Task: estimate the DFT-PBEsol result for the (111) surface plane of Mn3Ge (space group Pm-3m) (8.3 Å film).
Answer: surface energy 2.11 J/m²

Q: What does DFT-PBE give for the (010) surface of CoNiGeSi (space group P21/m) (6.5 Å film)?
A: The surface energy is 1.75 J/m².

Q: What does DFT-PBE give for the (001) surface plane of ZrRuP (space group Pnma) (14.6 Å film) (remark: doubtful: it includes the strain energy of another functional's geometry)?
A: The surface energy is 2.42 J/m².

Task: estimate the MACE-MPA-0 (machine-learned potential) result for the (110) surface plane of HfTiSi4 (space group F222) (8.4 Å film).
Answer: surface energy 2.02 J/m²

Task: estimate the DFT (r2SCAN) result for the (110) surface of NiCu2 (space group Fm-3m) (11.3 Å film).
Answer: surface energy 1.47 J/m²

Q: What does DFT-PBE give for the (111) surface of Cs2ZrI6 (space group Fm-3m) (6.7 Å film) (remark: doubtful: it includes the strain energy of another functional's geometry)?
A: The surface energy is 0.03 J/m².

Q: What does PET-OMat-S (machine-learned potential) give for the (110) surface plane of chalcopyrite Ga2PAs (space group I-42d) (17.7 Å film)?
A: The surface energy is 0.63 J/m².

Task: estimate the DFT-PBE result for the (010) surface plane of PdNiGeSi (space group Pmn21) (5.5 Å film) (remark: doubtful: it includes the strain energy of another functional's geometry).
Answer: surface energy 1.28 J/m²

Task: estimate the DFT-PBEsol result for the (010) surface plane of Ti5VC6 (space group C2/m) (9.0 Å film).
Answer: surface energy 3.86 J/m²

Task: estimate the DFT-PBEsol result for the (101) surface of PtAu (space group P4/mmm) (6.4 Å film).
Answer: surface energy 1.67 J/m²

Task: estimate the DFT (LDA) result for the (110) surface plane of LaNi2SiGe (space group I4mm) (4.1 Å film) (remark: doubtful: it includes the strain energy of another functional's geometry).
Answer: surface energy 1.58 J/m²

Q: What does DFT (LDA) give for the (111) surface plane of Cu3Au-type PtNi3 (4.2 Å film) (remark: doubtful: it includes the strain energy of another functional's geometry)?
A: The surface energy is 2.68 J/m².

Q: What does PET-OMat-S (machine-learned potential) give for the (110) surface of NbP (space group I41md) (5.9 Å film)?
A: The surface energy is 2.12 J/m².

Task: estimate the MACE-MPA-0 (machine-learned potential) result for the (010) surface plane of SnGeO4 (space group P21/c) (9.9 Å film).
Answer: surface energy 1.06 J/m²

Q: What does PET-OMat-S (machine-learned potential) give for the (10-10) surface plane of CsC8 (space group P6/mmm) (8.6 Å film)?
A: The surface energy is 2.38 J/m².

Task: estimate the PET-MAD-S 1.6 (machine-learned potential) result for the (010) surface plane of IrMoO5 (space group Amm2) (5.9 Å film).
Answer: surface energy 0.98 J/m²

Q: What does PET-OMAD-S+D3(BJ) (machine-learned potential) give for the (11-20) surface plane of InAlSb2 (space group R3m) (6.8 Å film)?
A: The surface energy is 0.74 J/m².

Q: What does DFT-PBE give for the (110) surface plane of SiGeO4 (space group C2221) (15.0 Å film) (remark: doubtful: it includes the strain energy of another functional's geometry)?
A: The surface energy is 1.02 J/m².

Task: estimate the r2SCAN+D3(BJ) result for the (100) surface plane of NaScZn4N4 (space group P2/m) (11.5 Å film).
Answer: surface energy 1.07 J/m²

Task: estimate the DFT-PBE result for the (110) surface plane of InP (10.5 Å film).
Answer: surface energy 0.59 J/m²
When it is measured, the surface energy is 0.86 J/m² ((110) face, fracture surface energy).

Task: estimate the SevenNet-0 (machine-learned potential) result for the (11-20) surface plane of AuAg (space group P-6m2) (5.9 Å film).
Answer: surface energy 0.86 J/m²

Task: estimate the DFT-PBE result for the (010) surface plane of monoclinic Ga2S3 (9.6 Å film) (remark: doubtful: it includes the strain energy of another functional's geometry).
Answer: surface energy 0.46 J/m²

Q: What does vdW-DF2 give for the (100) surface plane of TaMoC2 (space group Imm2) (4.4 Å film) (remark: doubtful: it includes the strain energy of another functional's geometry)?
A: The surface energy is 2.67 J/m².

Q: What does SevenNet-0 (machine-learned potential) give for the (001) surface of ZnSb2O6 (space group P42/mnm) (4.7 Å film)?
A: The surface energy is 1.84 J/m².

Q: What does DFT-PBE give for the (110) surface plane of stishovite (SiO2) (space group P42/mnm) (8.8 Å film) (remark: doubtful: it includes the strain energy of another functional's geometry)?
A: The surface energy is 1.16 J/m².
Experimentally, SiO2 (phase not stated) has a mean surface energy of 0.3 J/m².

Q: What does DFT-PBEsol give for the (100) surface plane of YSc2InN4 (space group I4/mmm) (4.6 Å film)?
A: The surface energy is 0.98 J/m².

Task: estimate the DFT-PBE result for the (010) surface plane of TaNb3AsP3 (space group Cm) (8.4 Å film).
Answer: surface energy 2.54 J/m²

Q: What does PBEsol+D3 give for the (001) surface plane of B1 AlN (4.0 Å film) (remark: doubtful: it includes the strain energy of another functional's geometry)?
A: The surface energy is 1.91 J/m².

Task: estimate the DFT (r2SCAN) result for the (100) surface plane of Ba4Sr (space group I4/m) (10.8 Å film) (remark: doubtful: it includes the strain energy of another functional's geometry).
Answer: surface energy 0.35 J/m²

Q: What does DFT-PBEsol give for the (100) surface of Cd2Al5 (space group I4/mmm) (7.4 Å film)?
A: The surface energy is 0.88 J/m².

Task: estimate the DFT-PBE result for the (11-20) surface plane of NiFe (space group P-6m2) (4.9 Å film).
Answer: surface energy 2.60 J/m²

Q: What does AM05 give for the (010) surface plane of monoclinic LiBO2 (10.9 Å film) (remark: doubtful: it includes the strain energy of another functional's geometry)?
A: The surface energy is 0.66 J/m².